Simulation summary

Task: estimate the ωB97M-V/SMD//B3LYP-D4 result for rupture of the Zr–O linkage of Zr(OH)3-OZr(OH)3 (a molecular model of ZrO2) in water on attack by HO2⁻ (whose O–O linkage stays intact) (3 additional explicit water molecules, 1 M etchant, pathway in which the metal first binds the incoming group) (remark: this method missed its lab check; the metal has fewer neighbors than in many solids, so may react far more easily than its film; the metal may hold too few waters; ωB97M-V's barriers on metals are below measured ones; forms with a further bridge, which can be much lower, were left out).
Answer: ΔG‡ component at 25 °C from the electronic energy in vacuum -2.3 kJ mol⁻¹, solvation part of ΔG_act (continuum model, T = 25 °C) 48.4 kJ mol⁻¹, ΔZPE‡ at 25 °C 3.8 kJ mol⁻¹, thermal enthalpy part of the Gibbs energy barrier at 25 °C -2.8 kJ mol⁻¹ and −TΔ‡S (25 °C) 4.3 kJ mol⁻¹

Task: estimate the ωB97M-V/SMD//B3LYP-D4 result for the aqueous cleavage of the Si-O bond of Si(OH)3-OAl(OH)2(H2O) (a cluster model of a silicate of Al) by OH⁻ (3 further explicit waters, etchant at 1 mol/L, associative path) (remark: this method missed its lab check; the metal has fewer neighbors than in many solids, so may react far more easily than its film; the metal may hold too few waters; forms with a further bridge, which can be much lower, were left out).
Answer: ΔG‡ component at 25 °C from the electronic energy in vacuum 116.7 kJ mol⁻¹, solvation part of ΔG_act (continuum model, T = 25 °C) -4.2 kJ mol⁻¹, ΔZPE‡ at 25 °C -5.3 kJ mol⁻¹, thermal enthalpy part of the Gibbs energy barrier at 25 °C -4.6 kJ mol⁻¹ and −TΔ‡S (25 °C) 10.4 kJ mol⁻¹

Q: What does ωB97M-V/SMD//B3LYP-D4 give for the aqueous cleavage of the Si-O bond of Si(NH2)(OH)2-OSiH3 (a cluster model of silicon oxynitride) by water (3 further explicit waters, in pure water, associative path) (remark: this method missed its lab check; probably overstates the barrier, as another protonated group would leave first)?
A: The ΔG‡ component at 25 °C from the electronic energy in vacuum is 124.9 kJ mol⁻¹, the solvation part of ΔG_act (continuum model, T = 25 °C) is -46.4 kJ mol⁻¹, the ΔZPE‡ at 25 °C is -7.8 kJ mol⁻¹, the thermal enthalpy part of the Gibbs energy barrier at 25 °C is -0.8 kJ mol⁻¹ and the −TΔ‡S (25 °C) is 0.6 kJ mol⁻¹.

Q: What does ωB97M-V/SMD//B3LYP-D4 give for OH⁻-mediated Ga–As bond scission in the GaAs model cluster Ga(OH)2(H2O)-AsH2 in water (with 2 extra water molecules treated explicitly, 1 mol L⁻¹ etchant, via hydrolysis) (remark: this method missed its lab check; the metal has fewer neighbors than in many solids, so may react far more easily than its film; the metal may hold too few waters; ωB97M-V's barriers on metals are below measured ones)?
A: The ΔG‡ component at 25 °C from the electronic energy in vacuum is 90.6 kJ mol⁻¹, the solvation part of ΔG_act (continuum model, T = 25 °C) is -1.3 kJ mol⁻¹, the ΔZPE‡ at 25 °C is -3.3 kJ mol⁻¹, the thermal enthalpy part of the Gibbs energy barrier at 25 °C is -1.6 kJ mol⁻¹ and the −TΔ‡S (25 °C) is 4.1 kJ mol⁻¹.

Task: estimate the ωB97M-V/SMD//B3LYP-D4 result for the reaction in water of the HF2⁻ anion with the silicon nitride model compound Si(NHSiH3)2(NH2)-NH2 to break the Si–N bond (3 extra explicit H2O, [etchant] = 1 M, associative pathway) (remark: this method missed its lab check; ωB97M-V's Si-N barriers are far below those from measured etch rates).
Answer: ΔG‡ component at 25 °C from the electronic energy in vacuum -10.2 kJ mol⁻¹, solvation part of ΔG_act (continuum model, T = 25 °C) -35.3 kJ mol⁻¹, ΔZPE‡ at 25 °C 22.6 kJ mol⁻¹, thermal enthalpy part of the Gibbs energy barrier at 25 °C -1.7 kJ mol⁻¹ and −TΔ‡S (25 °C) 57.2 kJ mol⁻¹

Q: What does ωB97M-V/SMD//B3LYP-D4 give for the aqueous cleavage of the Si-N bond of Si(NHSiH3)2(NH2)-NH2 (a cluster model of silicon nitride) by water (helped by H2PO4⁻) (3 further explicit waters, etchant at 1 mol/L, associative path) (remark: this method missed its lab check; ωB97M-V's Si-N barriers are far below those from measured etch rates)?
A: The ΔG‡ component at 25 °C from the electronic energy in vacuum is 35.1 kJ mol⁻¹, the solvation part of ΔG_act (continuum model, T = 25 °C) is 13.5 kJ mol⁻¹, the ΔZPE‡ at 25 °C is -1.7 kJ mol⁻¹, the thermal enthalpy part of the Gibbs energy barrier at 25 °C is -2.7 kJ mol⁻¹ and the −TΔ‡S (25 °C) is 6.1 kJ mol⁻¹.

Task: estimate the ωB97M-V/SMD//B3LYP-D4 result for Ge–Sn bond oxidation in GeF3-SnH3 (GeSn cluster model) by aqueous H2O2 (explicit solvation by 3 extra waters, 1 molar etchant, oxidation in more than one elementary step) (remark: this method missed its lab check).
Answer: ΔG‡ component at 25 °C from the electronic energy in vacuum 150.3 kJ mol⁻¹, solvation part of ΔG_act (continuum model, T = 25 °C) -40.6 kJ mol⁻¹, ΔZPE‡ at 25 °C -13.1 kJ mol⁻¹, thermal enthalpy part of the Gibbs energy barrier at 25 °C 0.5 kJ mol⁻¹ and −TΔ‡S (25 °C) -1.3 kJ mol⁻¹

Task: estimate the ωB97M-V/SMD//B3LYP-D4 result for the bond-cleaving attack of HF, accompanied by HCl, on the Si–N bond of the Si3N4 cluster model SiF3-N(SiH3)2 in water (3 extra explicit H2O, [preassociated etchant] = 1 M, associative mechanism) (remark: this method missed its lab check; ωB97M-V's Si-N barriers are far below those from measured etch rates).
Answer: ΔG‡ component at 25 °C from the electronic energy in vacuum -26.2 kJ mol⁻¹, solvation part of ΔG_act (continuum model, T = 25 °C) -3.8 kJ mol⁻¹, ΔZPE‡ at 25 °C 14.2 kJ mol⁻¹, thermal enthalpy part of the Gibbs energy barrier at 25 °C 0.5 kJ mol⁻¹ and −TΔ‡S (25 °C) 55.5 kJ mol⁻¹

Q: What does ωB97M-V/SMD//B3LYP-D4 give for the wet-etch step in which H3PO4 in water breaks the Ga-P bond of the GaP cluster model Ga(OH)2(H2O)-PH2 (3 additional explicit water molecules, 1 M etchant, pathway in which the metal first binds the incoming group) (remark: this method missed its lab check; the metal has fewer neighbors than in many solids, so may react far more easily than its film; the metal may hold too few waters; ωB97M-V's barriers on metals are below measured ones)?
A: The ΔG‡ component at 25 °C from the electronic energy in vacuum is 141.9 kJ mol⁻¹, the solvation part of ΔG_act (continuum model, T = 25 °C) is -57.9 kJ mol⁻¹, the ΔZPE‡ at 25 °C is -11.8 kJ mol⁻¹, the thermal enthalpy part of the Gibbs energy barrier at 25 °C is -2.5 kJ mol⁻¹ and the −TΔ‡S (25 °C) is 5.3 kJ mol⁻¹.

Task: estimate the ωB97M-V/SMD//B3LYP-D4 result for the aqueous cleavage of the Si-N bond of Si(OH)3-NHSiH3 (a cluster model of silicon nitride) by acetic acid (3 further explicit waters, etchant at 1 mol/L, associative path) (remark: this method missed its lab check; ωB97M-V's Si-N barriers are far below those from measured etch rates).
Answer: ΔG‡ component at 25 °C from the electronic energy in vacuum -6.0 kJ mol⁻¹, solvation part of ΔG_act (continuum model, T = 25 °C) -3.1 kJ mol⁻¹, ΔZPE‡ at 25 °C 8.1 kJ mol⁻¹, thermal enthalpy part of the Gibbs energy barrier at 25 °C -2.0 kJ mol⁻¹ and −TΔ‡S (25 °C) 55.7 kJ mol⁻¹

Q: What does ωB97M-V/SMD//B3LYP-D4 give for the aqueous cleavage of the Si-O bond of Si(C3H7)(OH)2-OSiH3 (a cluster model of a low-k film or a silane's monolayer) by OH⁻ (3 extra explicit H2O, [etchant] = 1 M, associative pathway) (remark: this method missed its lab check)?
A: The ΔG‡ component at 25 °C from the electronic energy in vacuum is 29.3 kJ mol⁻¹, the solvation part of ΔG_act (continuum model, T = 25 °C) is 22.9 kJ mol⁻¹, the ΔZPE‡ at 25 °C is 1.3 kJ mol⁻¹, the thermal enthalpy part of the Gibbs energy barrier at 25 °C is -5.1 kJ mol⁻¹ and the −TΔ‡S (25 °C) is 11.9 kJ mol⁻¹.

Q: What does ωB97M-V/SMD//B3LYP-D4 give for the reaction of Si(SiH3)2(OH)-SiH3 with H2O2/HF in water (Si-Si bond oxidation, silicon cluster model) (+3 explicit H2O, [preassociated etchant] = 1 M, one-step oxidation) (remark: this method missed its lab check)?
A: The ΔG‡ component at 25 °C from the electronic energy in vacuum is 24.4 kJ mol⁻¹, the solvation part of ΔG_act (continuum model, T = 25 °C) is 20.7 kJ mol⁻¹, the ΔZPE‡ at 25 °C is 1.8 kJ mol⁻¹, the thermal enthalpy part of the Gibbs energy barrier at 25 °C is -1.4 kJ mol⁻¹ and the −TΔ‡S (25 °C) is 57.9 kJ mol⁻¹.